Simulation summary

## Hf2SnSe6 [C2/m], neutral Se vacancy (next to 3 Hf), 27-atom cell
rVV10 results
density of states within about 0.4 eV of the Fermi level: 0.213 states/eV per atom

## cubic NbPtCu₄ [F4̄3m, cubic], neutral copper vacancy defect (VCu), calculated in a cell of 24 atoms
HSE06 hybrid DFT results
remark: doubtful: the average over energy may be far from the value at the Fermi level itself, and can even change the other way
density of states within about 0.4 eV of the Fermi level: 0.331 states/eV per atom

## monoclinic Cu₄Zn₂Si₂TeSe₇ [Cc, monoclinic], middle pair
r2SCANh results
calculated widest gap near the Fermi level: 1.639 eV
calculated gap between filled and empty levels: 1.639 eV

## tetragonal Sr₂Ir₃AgGa₄ [P4̄m2, tetragonal]
r2SCAN meta-GGA results
density of states within about 0.4 eV of the Fermi level: 0.445 states/eV per atom

## Zr₆AlAs₂, (101̄0) thin film, ~13 Å thick, indexed on the ordered crystal's axes, outermost Zr replaced by Sc
HSE06 hybrid DFT results
calculated band gap: 0.00 eV

## monoclinic Cu₂CdGeSeTe₃ [Cm, monoclinic]
DFT (PBEsol) results
volume: 26.5 Å³/atom

## tetragonal Ag₃Cu₂(110) [P4mm, tetragonal], film thickness 4.0 Å
r2SCAN+D3(BJ)+SOC results
remark: doubtful
work function: 4.49 eV

## rocksalt GaTe, substitutional phosphorus impurity at the tellurium site (PTe), 1 out of 16
PET-OMat-S (machine-learned potential) results
substitution energy: 0.51 eV

## monoclinic Ag₂MnCr₂S₆(010) [C2/m, monoclinic], film thickness 5.1 Å
DFT (PBEsol) results
calculated band gap: 0.00 eV

## Na2CdSiSe4 [I-4], (100) surface, 6.7 Å film
DFT (PBEsol) results
calculated smallest direct gap: 1.981 eV

## Pu [Fddd], (010) surface, 6.9 Å film
MS-B86bl results
work function: 2.92 eV

## tetragonal PtPd₈ [I4/mmm, tetragonal], neutral oxygen interstitial defect (Oᵢ), calculated in a cell of 27 atoms
DFT (PBEsol) results
density of states within about 0.4 eV of the Fermi level: 1.493 states/eV per atom

## rhombohedral Nb₂WTiC₄ [R3m, rhombohedral]
BEEF-vdW results
density of states within about 0.2 eV of the Fermi level: 0.363 states/eV per atom

## U2SbN2 [I4/mmm], neutral N vacancy, 25-atom cell
r2SCAN meta-GGA results
density of states within about 0.4 eV of the Fermi level: 0.787 states/eV per atom
spin polarisation near the Fermi level: 93.79 %
net spin moment of the cell: 18 μB
largest spin moment on one atom: 2.015 μB

## rhombohedral Ir₃NiB₃ [R3̄, rhombohedral]
HSE06 hybrid DFT results
density of states within about 0.4 eV of the Fermi level: 0.265 states/eV per atom

## Ca3CuIn3Si2 [P-62m], (10-10) surface, 18.7 Å film
DFT-LDA results
work function: 3.27 eV

## orthorhombic LiSrBi(100) [Pnma, orthorhombic], film thickness 4.0 Å
WC results
remark: doubtful: it includes the strain energy of another functional's geometry
surface energy: 0.60 J/m2

## tetragonal Sr₈Ag(101) [I4/mmm, tetragonal], film thickness 8.4 Å
HSE06 hybrid DFT results
calculated band gap: 0.00 eV

## monoclinic NbW₃S₃Se₅ [Cm, monoclinic], neutral tungsten vacancy defect (VW) (site 2 of 3), calculated in a cell of 24 atoms
optB88-vdW results
remark: doubtful: the cell, or its vacuum, may be too small for this result
density of states within about 0.4 eV of the Fermi level: 0.177 states/eV per atom

## rhombohedral Au₃SnBi₃ [R3̄, rhombohedral]
HSE06 hybrid DFT results
remark: doubtful: it includes the strain energy of another functional's geometry
formation energy: 0.05 eV/atom

## monoclinic Sc₂Pd₂Ge(110) [C2/c, monoclinic], film thickness 9.5 Å
r2SCAN meta-GGA results
mean distance to the nearest neighbour: 2.645 Å
distance between the film's outermost nuclei: 8.674 Å
shortest distance between two atoms: 2.546 Å

## tetragonal AcZn₂PN₄ [I4̄2m, tetragonal], neutral helium interstitial defect (Heᵢ), calculated in a cell of 32 atoms
r2SCAN meta-GGA results
largest shift of a host atom: 0.211 Å

## monoclinic Ti₅Ta₃C₄ [Cm, monoclinic]
HSE06 hybrid DFT results
density of states within about 0.4 eV of the Fermi level: 0.415 states/eV per atom

## tetragonal Fr₂AgAuCl₆(100) [I4/mmm, tetragonal], film thickness 3.6 Å
DFT (PBEsol) results
surface energy: 0.15 J/m2